Relaxed structures from a DFT study of H2O2 adsorbed on Rh(111) precovered with 3.0 CH2CHCH2 per nm²

They can include metastable forms and reference structures, such as a clean host or a free molecule. Learned potentials proposed many of the starting structures, and made any amorphous part.

A slab (C9H17O2Rh64), relaxed in rev-vdW-DF2 with the first 32 atoms held:
92
Lattice="10.7803 0 0 -5.3901 9.336 0 0 0 22.5" pbc="T T F"
Rh 0 1.556 6
Rh 2.695 1.556 6
Rh 5.39 1.556 6
Rh 8.085 1.556 6
Rh -1.347 3.89 6
Rh 1.347 3.89 6
Rh 4.043 3.89 6
Rh 6.738 3.89 6
Rh -2.695 6.224 6
Rh 0 6.224 6
Rh 2.695 6.224 6
Rh 5.39 6.224 6
Rh -4.043 8.558 6
Rh -1.348 8.558 6
Rh 1.348 8.558 6
Rh 4.043 8.558 6
Rh 1.347 0.778 8.2
Rh 4.043 0.778 8.2
Rh 6.738 0.778 8.2
Rh 9.433 0.778 8.2
Rh 0 3.112 8.2
Rh 2.695 3.112 8.2
Rh 5.39 3.112 8.2
Rh 8.085 3.112 8.2
Rh -1.347 5.446 8.2
Rh 1.347 5.446 8.2
Rh 4.043 5.446 8.2
Rh 6.738 5.446 8.2
Rh -2.695 7.78 8.2
Rh 0 7.78 8.2
Rh 2.695 7.78 8.2
Rh 5.39 7.78 8.2
Rh -1.349 7 10.345
Rh 8.077 0.011 10.369
Rh 10.773 0.005 10.392
Rh -1.341 2.337 10.398
Rh 1.333 2.337 10.362
Rh 4.032 2.334 10.368
Rh 6.744 2.347 10.357
Rh -0.02 4.661 10.374
Rh 2.683 4.677 10.394
Rh 5.388 4.667 10.394
Rh 8.078 4.662 10.383
Rh 1.348 7.007 10.385
Rh 4.029 6.999 10.363
Rh 6.725 7.017 10.374
Rh -2.709 9.329 10.369
Rh 0.01 9.332 10.38
Rh 2.705 1.56 12.498
Rh 5.383 1.568 12.504
Rh 8.067 1.553 12.501
Rh 1.332 3.888 12.513
Rh -0.03 6.228 12.5
Rh 5.37 6.236 12.505
Rh -2.705 6.258 12.493
Rh -1.356 8.557 12.512
Rh 4.019 8.57 12.492
Rh 0.01 1.546 12.647
Rh 4.042 3.898 12.572
Rh 6.73 3.908 12.621
Rh -1.354 3.915 12.726
Rh 2.667 6.226 12.65
Rh -4.046 8.548 12.723
Rh 1.319 8.575 12.734
H 4.189 1.945 14.569
C 1.306 0.154 14.741
C 0.228 1.14 14.712
C 8.454 3.539 14.741
C 7.073 3.997 14.7
C 2.433 6.599 14.718
C 2.185 8.037 14.73
H 2.831 3.818 14.764
C -1.195 4.398 14.808
C -4.272 8.083 14.807
C 0.902 8.642 14.831
O 3.818 3.808 14.865
H 3.057 8.678 14.916
H 2.307 0.54 14.963
H 8.608 2.476 14.963
H 6.92 5.038 15.017
H -1.368 5.464 14.999
H 5.511 7.686 15.031
H 10.043 0.763 15.079
H 6.344 3.313 15.15
H 1.584 5.998 15.08
H 0.043 8.01 15.084
H 6.219 0.336 15.191
H 0.498 2.095 15.18
H -0.257 4.016 15.217
H 3.382 6.296 15.179
H -3.447 7.462 15.168
O 4.048 2.455 15.43

A slab (C9H17O2Rh64), relaxed in rev-vdW-DF2 with the first 32 atoms held:
92
Lattice="10.7803 0 0 -5.3901 9.336 0 0 0 22.5" pbc="T T F"
Rh 0 1.556 6
Rh 2.695 1.556 6
Rh 5.39 1.556 6
Rh 8.085 1.556 6
Rh -1.347 3.89 6
Rh 1.347 3.89 6
Rh 4.043 3.89 6
Rh 6.738 3.89 6
Rh -2.695 6.224 6
Rh 0 6.224 6
Rh 2.695 6.224 6
Rh 5.39 6.224 6
Rh -4.043 8.558 6
Rh -1.348 8.558 6
Rh 1.348 8.558 6
Rh 4.043 8.558 6
Rh 1.347 0.778 8.2
Rh 4.043 0.778 8.2
Rh 6.738 0.778 8.2
Rh 9.433 0.778 8.2
Rh 0 3.112 8.2
Rh 2.695 3.112 8.2
Rh 5.39 3.112 8.2
Rh 8.085 3.112 8.2
Rh -1.347 5.446 8.2
Rh 1.347 5.446 8.2
Rh 4.043 5.446 8.2
Rh 6.738 5.446 8.2
Rh -2.695 7.78 8.2
Rh 0 7.78 8.2
Rh 2.695 7.78 8.2
Rh 5.39 7.78 8.2
Rh -0.007 4.676 10.336
Rh 8.072 0 10.369
Rh 10.774 0.002 10.392
Rh 1.333 2.331 10.365
Rh 4.032 2.331 10.368
Rh 9.435 2.324 10.374
Rh 6.739 2.356 10.377
Rh 2.694 4.678 10.382
Rh 5.389 4.668 10.392
Rh 8.069 4.674 10.381
Rh -1.364 6.999 10.372
Rh 1.347 7.013 10.383
Rh 4.043 6.995 10.367
Rh 6.729 7.011 10.39
Rh -2.708 9.326 10.362
Rh 0.003 9.326 10.384
Rh 2.696 1.562 12.496
Rh 5.375 1.56 12.508
Rh 8.062 1.558 12.501
Rh -1.323 3.893 12.497
Rh 1.325 3.903 12.501
Rh -0.024 6.214 12.498
Rh 5.355 6.242 12.511
Rh -1.377 8.562 12.52
Rh 4.021 8.563 12.493
Rh 4.032 3.892 12.564
Rh -2.679 6.223 12.625
Rh -4.068 8.569 12.646
Rh -0.017 1.576 12.728
Rh 6.746 3.887 12.706
Rh 2.661 6.226 12.652
Rh 1.316 8.573 12.732
H 4.003 1.906 14.57
C 0.805 1.048 14.736
H 2.794 3.896 14.748
C 6.881 4.915 14.727
C -2.741 5.797 14.691
C 2.397 6.593 14.717
C 2.158 8.032 14.732
C -4.342 8.947 14.709
C -0.466 1.679 14.818
C 6.966 3.499 14.806
C 0.877 8.644 14.826
H 1.683 1.67 14.945
O 3.774 3.794 14.877
H 5.907 5.377 14.938
H 3.034 8.662 14.929
H 7.945 3.06 15.023
H -1.795 5.312 14.977
H 9.433 1.083 15.076
H 1.542 5.995 15.068
H 0.012 8.016 15.071
H 5.604 8.321 15.061
H 6.199 0.338 15.188
H -0.506 2.715 15.167
H 6.114 2.941 15.197
H 3.342 6.29 15.19
H -2.876 6.761 15.19
H -3.386 8.666 15.169
O 3.871 2.422 15.431

A slab (C9H17O2Rh64), relaxed in rev-vdW-DF2 with the first 32 atoms held:
92
Lattice="10.7803 0 0 -5.3901 9.336 0 0 0 22.5" pbc="T T F"
Rh 0 1.556 6
Rh 2.695 1.556 6
Rh 5.39 1.556 6
Rh 8.085 1.556 6
Rh -1.347 3.89 6
Rh 1.347 3.89 6
Rh 4.043 3.89 6
Rh 6.738 3.89 6
Rh -2.695 6.224 6
Rh 0 6.224 6
Rh 2.695 6.224 6
Rh 5.39 6.224 6
Rh -4.043 8.558 6
Rh -1.348 8.558 6
Rh 1.348 8.558 6
Rh 4.043 8.558 6
Rh 1.347 0.778 8.2
Rh 4.043 0.778 8.2
Rh 6.738 0.778 8.2
Rh 9.433 0.778 8.2
Rh 0 3.112 8.2
Rh 2.695 3.112 8.2
Rh 5.39 3.112 8.2
Rh 8.085 3.112 8.2
Rh -1.347 5.446 8.2
Rh 1.347 5.446 8.2
Rh 4.043 5.446 8.2
Rh 6.738 5.446 8.2
Rh -2.695 7.78 8.2
Rh 0 7.78 8.2
Rh 2.695 7.78 8.2
Rh 5.39 7.78 8.2
Rh 5.388 4.673 10.347
Rh -0.002 0.004 10.383
Rh 5.384 0.007 10.384
Rh 8.092 0.007 10.361
Rh -1.346 2.343 10.398
Rh 1.331 2.316 10.384
Rh 4.042 2.324 10.365
Rh 6.737 2.323 10.38
Rh -2.689 4.672 10.386
Rh -0.02 4.668 10.364
Rh 2.68 4.667 10.366
Rh -4.029 7.003 10.374
Rh -1.359 7.01 10.397
Rh 1.335 7.002 10.369
Rh 4.04 7.014 10.388
Rh -2.692 9.334 10.36
Rh 2.684 1.589 12.505
Rh 8.068 1.573 12.502
Rh 1.335 3.897 12.514
Rh 4.033 3.91 12.505
Rh 6.698 3.895 12.497
Rh 0.013 6.235 12.509
Rh 5.378 6.218 12.507
Rh -4.029 8.549 12.5
Rh 1.359 8.553 12.506
Rh -1.363 3.907 12.634
Rh 2.688 6.232 12.565
Rh -1.335 8.585 12.623
Rh 4.049 8.56 12.608
Rh 0.015 1.542 12.729
Rh 5.394 1.579 12.719
Rh -2.72 6.23 12.731
H 4.205 5.158 14.645
C 9.954 0.911 14.739
C 4.545 1.106 14.713
C -1.644 4.251 14.699
C -1.939 5.68 14.741
C 4.215 8.834 14.691
C -1.095 9.003 14.688
C 0.508 1.401 14.809
C 5.841 1.683 14.811
H 1.903 5.315 14.763
O 2.529 6.081 14.833
C -3.256 6.211 14.808
H 3.684 1.762 14.906
H 1.307 0.675 15.003
H 9.143 1.611 14.965
H 8.301 3.617 15.031
H 6.697 5.525 15.021
H -1.1 6.347 14.971
H 4.997 8.144 15.04
H -0.244 8.401 15.039
H 6.683 1.032 15.074
H 3.232 8.58 15.107
H 0.698 2.394 15.222
H 5.931 2.716 15.161
H -0.696 3.976 15.178
H -3.411 7.221 15.194
H -2.038 8.707 15.165
O 3.716 5.444 15.476

A slab (C9H17O2Rh64), relaxed in rev-vdW-DF2 with the first 32 atoms held:
92
Lattice="10.7803 0 0 -5.3901 9.336 0 0 0 22.5" pbc="T T F"
Rh 0 1.556 6
Rh 2.695 1.556 6
Rh 5.39 1.556 6
Rh 8.085 1.556 6
Rh -1.347 3.89 6
Rh 1.347 3.89 6
Rh 4.043 3.89 6
Rh 6.738 3.89 6
Rh -2.695 6.224 6
Rh 0 6.224 6
Rh 2.695 6.224 6
Rh 5.39 6.224 6
Rh -4.043 8.558 6
Rh -1.348 8.558 6
Rh 1.348 8.558 6
Rh 4.043 8.558 6
Rh 1.347 0.778 8.2
Rh 4.043 0.778 8.2
Rh 6.738 0.778 8.2
Rh 9.433 0.778 8.2
Rh 0 3.112 8.2
Rh 2.695 3.112 8.2
Rh 5.39 3.112 8.2
Rh 8.085 3.112 8.2
Rh -1.347 5.446 8.2
Rh 1.347 5.446 8.2
Rh 4.043 5.446 8.2
Rh 6.738 5.446 8.2
Rh -2.695 7.78 8.2
Rh 0 7.78 8.2
Rh 2.695 7.78 8.2
Rh 5.39 7.78 8.2
Rh -1.352 7.011 10.336
Rh -0.007 0.011 10.393
Rh 5.387 0.011 10.385
Rh 1.337 2.327 10.363
Rh 4.043 2.326 10.379
Rh 6.721 2.331 10.371
Rh 9.427 2.337 10.389
Rh -0.01 4.665 10.366
Rh 2.69 4.676 10.365
Rh 5.393 4.688 10.367
Rh 8.091 4.655 10.376
Rh 1.346 7.015 10.387
Rh 4.042 7.011 10.387
Rh 6.725 7.011 10.379
Rh -2.72 9.33 10.383
Rh 2.695 9.334 10.374
Rh 2.673 1.569 12.513
Rh 8.064 1.571 12.495
Rh 1.367 3.898 12.493
Rh 4.037 3.904 12.509
Rh 6.715 3.895 12.503
Rh -2.677 6.223 12.492
Rh -0.01 6.241 12.5
Rh -1.368 8.541 12.499
Rh 4.011 8.594 12.515
Rh -0.007 1.596 12.638
Rh 2.698 6.239 12.567
Rh 5.413 6.207 12.612
Rh 5.358 1.574 12.737
Rh -1.355 3.924 12.733
Rh -4.04 8.558 12.701
Rh 1.317 8.574 12.664
H 2.635 4.315 14.579
C -0.199 2.046 14.702
C -1.271 3.038 14.746
C 5.724 6.387 14.692
C 5.844 7.832 14.716
C 1.009 8.965 14.723
C 6.083 1.057 14.755
C 4.773 1.606 14.806
C -1.075 4.442 14.807
O 2.515 6.22 14.831
H 1.546 6.415 14.81
C -3.707 8.543 14.811
H 4.912 8.387 14.893
H 3.929 0.937 15.002
H 6.908 1.729 15.008
H 0.776 2.426 15.043
H 8.51 2.666 14.991
H -0.067 4.811 15.022
H 6.636 5.843 14.978
H -2.806 7.971 15.061
H 0.18 8.325 15.068
H 1.67 0.227 15.201
H -0.465 1.097 15.184
H 4.644 2.626 15.177
H -1.886 5.074 15.181
H 4.823 5.979 15.159
H 1.96 8.713 15.213
O 2.537 4.853 15.429

A slab (C9H15Rh64), relaxed in rev-vdW-DF2 with the first 32 atoms held:
88
Lattice="10.7803 0 0 -5.3901 9.336 0 0 0 22.5" pbc="T T F"
Rh 0 1.556 6
Rh 2.695 1.556 6
Rh 5.39 1.556 6
Rh 8.085 1.556 6
Rh -1.347 3.89 6
Rh 1.347 3.89 6
Rh 4.043 3.89 6
Rh 6.738 3.89 6
Rh -2.695 6.224 6
Rh 0 6.224 6
Rh 2.695 6.224 6
Rh 5.39 6.224 6
Rh -4.043 8.558 6
Rh -1.348 8.558 6
Rh 1.348 8.558 6
Rh 4.043 8.558 6
Rh 1.347 0.778 8.2
Rh 4.043 0.778 8.2
Rh 6.738 0.778 8.2
Rh 9.433 0.778 8.2
Rh 0 3.112 8.2
Rh 2.695 3.112 8.2
Rh 5.39 3.112 8.2
Rh 8.085 3.112 8.2
Rh -1.347 5.446 8.2
Rh 1.347 5.446 8.2
Rh 4.043 5.446 8.2
Rh 6.738 5.446 8.2
Rh -2.695 7.78 8.2
Rh 0 7.78 8.2
Rh 2.695 7.78 8.2
Rh 5.39 7.78 8.2
Rh -1.349 7 10.345
Rh 8.078 0.01 10.371
Rh 10.773 0.005 10.393
Rh -1.341 2.337 10.398
Rh 1.333 2.335 10.364
Rh 4.032 2.332 10.364
Rh 6.744 2.345 10.363
Rh -0.02 4.659 10.381
Rh 2.682 4.682 10.38
Rh 5.397 4.673 10.375
Rh 8.079 4.663 10.385
Rh -4.054 7.02 10.378
Rh 1.347 7.006 10.386
Rh 4.031 7.002 10.362
Rh -2.707 9.332 10.371
Rh 0.014 9.332 10.386
Rh 2.718 1.572 12.509
Rh 5.375 1.578 12.514
Rh 8.067 1.551 12.502
Rh 1.343 3.891 12.512
Rh 4.031 3.893 12.523
Rh -0.031 6.228 12.501
Rh 5.365 6.228 12.509
Rh -2.708 6.258 12.495
Rh -1.351 8.555 12.509
Rh 4.023 8.566 12.497
Rh 0.007 1.549 12.636
Rh 6.712 3.908 12.629
Rh 2.677 6.207 12.64
Rh -1.363 3.916 12.729
Rh -4.043 8.551 12.717
Rh 1.324 8.569 12.73
C 1.367 0.239 14.712
C 0.259 1.189 14.703
C 8.438 3.529 14.742
C 7.049 3.969 14.705
C 2.441 6.528 14.711
C 2.232 7.969 14.725
C -1.225 4.407 14.81
C -4.165 8.165 14.819
C 0.966 8.612 14.833
H 2.369 0.661 14.876
H 3.123 8.589 14.895
H 8.61 2.468 14.963
H 6.88 5.001 15.043
H -1.419 5.471 14.998
H 10.095 0.784 15.095
H 0.511 2.16 15.147
H 6.329 3.264 15.142
H 1.584 5.933 15.056
H 5.638 7.75 15.091
H 0.093 8.004 15.097
H 6.316 0.308 15.192
H -0.279 4.046 15.219
H 3.388 6.191 15.154
H -3.31 7.576 15.164
